Q: What does r2SCAN+rVV10 give for CsPt2Te3 [Pmmn]?
A: The formation energy E_f of the most favorable swap defect between two different elements is 0.89 eV.

Task: estimate the r2SCAN meta-GGA result for CoGe [Pnma] (elements: metals) (remark: another defect is cheaper).
Answer: formation energy E_f of the most favorable swap defect between two different elements 3.29 eV

Task: estimate the r2SCAN meta-GGA result for TiCuSi [P4/nmm] (elements: metals).
Answer: formation energy E_f of the most favorable swap defect between two different elements 1.85 eV

Task: estimate the r2SCAN+U result for MgCr2O4 [Fd-3m].
Answer: formation energy E_f of the most favorable swap defect between two different elements 2.03 eV